Task: estimate the r2SCAN+rVV10 result for the reaction O-Ga(NMe2)2* + H2O → O-Ga(NMe2)(OH)* + HNMe2 (co-reactant's ligand exchange; following O-H* + Ga(NMe2)3 → O-Ga(NMe2)2* + HNMe2; the grafted Ga is bonded to one O and one OH of the surface) on α-cristobalite SiO2(101) with a single-silanol density of 4.9 nm⁻² (A_cell = 1.63 nm²) (remark: charges from the smooth valence density).
Answer: Bader charge of the reacting Ga atom at the transition state 1.76 e and Bader charge of the reacting N atom at the transition state -1.23 e